{"formula": "CSc6Si2", "sg": "Fm-3m, #225", "case": "zirconium substitutional on scandium, 1 in every 24 substituted", "xc": "PBEsol", "D(E) averaged from about 0.4 eV below to about 0.4 eV above E_F [states/eV per atom]": 0.885}
{"formula": "HSSc", "sg": "P-6m2, #187", "xc": "HSE06", "unit cell dimension a [Å]": 3.490, "cell length c [Å]": 3.508, "volumetric mass density [g/cm3]": 3.501, "avg. NN distance r_NN [Å]": 2.234, "minimum nearest-neighbour distance [Å]": 2.015}
{"formula": "chalcopyrite silver selenogallate", "case": "copper substitutional on gallium, 1 in every 8 substituted", "observed": "undoped AgGaSe2 (chalcopyrite, I-42d): band gap = 1.85 eV", "xc": "HSE06", "remark": "doubtful", "calculated widest band gap in the vicinity of the Fermi level [eV]": 1.209, "net spin magnetic moment per cell [μ_B]": 0.250, "maximum site-projected spin moment [μ_B]": 0.067}
{"formula": "Ag2NiO2", "sg": "R-3m, #166", "case": "nitrogen substitutional on oxygen, 7.14% N-doped", "xc": "PBEsol", "unit cell dimension a [Å]": 2.857, "cell length c [Å]": 24.83, "average distance from the impurity site to the 3 nearest atoms [Å]": 1.885, "relative variation of the volume per atom [%]": -0.152}
{"formula": "AsFr3(0001) slab", "sg": "P63/mmc, #194", "case": "17.0 Å thick film", "xc": "HISS", "remark": "doubtful: it includes the strain energy of another functional's geometry", "surface formation energy [J m⁻²]": 0.14}
{"formula": "Ga7LaZn5", "sg": "C2, #5", "xc": "r²SCAN", "remark": "doubtful", "D(E) averaged from about 0.4 eV below to about 0.4 eV above E_F [states/eV per atom]": 0.336}
{"formula": "S4SnZr(110) slab", "sg": "Imma, #74", "case": "5.1 Å thick film", "xc": "MACE-MPA-0 (machine-learned potential)", "surface formation energy [J m⁻²]": 0.34}
{"formula": "Hf3Au2Al", "sg": "Fd-3m", "case": "neutral Al vacancy, 24-atom cell, from the pure elements", "xc": "rev-vdW-DF2", "remark": "doubtful: it includes the strain energy of another functional's geometry", "E_form [eV]": 2.29}